DFT-r2SCAN gives MoW3 (Fm-3m) (on the lattice of Nb3Mo) a lowest optical phonon at the zone centre (negative if imaginary) of 143.6 cm⁻¹.